Computed values

Compound & System & Functional & Remark & PKa at 25 °C \\
\hline
acid dissociation [Ag(C$_2$H$_7$NO)(H$_2$O)]⁺ ⇌ [Ag(C$_2$H$_7$NO)(OH)] + H⁺ in water & ligand, in any protonation state: ethanolamine & r²SCAN-D4/SMD//B3LYP-D4 with 12 explicit outer waters & the same calculation in ωB97M-V/SMD missed its lab check; the method's mean absolute error on like measurements is 2.6 log units & 9.5 \\
the aqueous equilibrium [Hg(C3H4N2)(H2O)5]²⁺ ⇌ [Hg(C3H4N2)(OH)(H2O)]⁺ + 3 H2O + H⁺ & ligand, in any protonation state: pyrazole & PBE0-D3(BJ)/SMD//B3LYP-D4 with no outer waters and a literature proton hydration energy & the same calculation in ωB97M-V/SMD missed its lab check; the method's mean absolute error on like measurements is 4.1 log units & -4.6 \\
acid dissociation [Pt(CH$_3$N$_5$)(OH)(H$_2$O)$_2$]⁺ ⇌ [Pt(CH$_2$N$_5$)(OH)(H$_2$O)$_2$] + H⁺ in water & ligand, in any protonation state: 5-aminotetrazolate & ωB97M-V/C-PCM//B3LYP-D4 with no outer waters and a literature proton hydration energy & the same calculation in ωB97M-V/SMD missed its lab check & 1.1 \\
aqueous equilibrium [Sr(C2H6O7P2)(H2O)5] + 2 H2O ⇌ [Sr(C2H5O7P2)(H2O)7]⁻ + H⁺ & ligand, in any protonation state: 1-hydroxyethane-1,1-diphosphonate & PBE0-D3(BJ)/SMD//B3LYP-D4 with no outer waters and a literature proton hydration energy & the same calculation in ωB97M-V/SMD missed its lab check; the method's mean absolute error on like measurements is 4.1 log units & 11.4 \\
loss of H⁺ and H$_2$O from the neutral complex [FeCl$_2$(H$_2$O)$_4$] to form [FeCl$_2$(OH)(H$_2$O)$_2$]⁻ in water & - & PBE0-D3(BJ)/SMD//B3LYP-D4 with 12 explicit outer waters & the same calculation in ωB97M-V/SMD missed its lab check; the method's mean absolute error on like measurements is 2.2 log units & 8.1 \\
the aqueous equilibrium [Y(HSO4)(H2O)8]²⁺ ⇌ [Y(SO4)(H2O)7]⁺ + H2O + H⁺ & ligand, in any protonation state: sulfate & PBE0-D3(BJ)/SMD//B3LYP-D4 with no outer waters and a literature proton hydration energy & the same calculation in ωB97M-V/SMD missed its lab check; the method's mean absolute error on like measurements is 4.1 log units & -5.9 \\